First-principles data

Q: What does rev-vdW-DF2 on r2SCAN+rVV10 geometries give for one H2O molecule on free-standing monolayer h-BN with a triangular nine-atom hole (six B and three N) whose 9 rim atoms each carry one H (remark: r2SCAN+rVV10 missed its lab check on the few such cases measured; the top lies outside the opening, and another way may avoid it; partly strain, at r2SCAN+rVV10's lattice constant)?
A: The barrier to pass through the sheet from its deepest physisorption well is 0.202 eV and the overall translocation barrier relative to the in-pore binding site is 0.203 eV.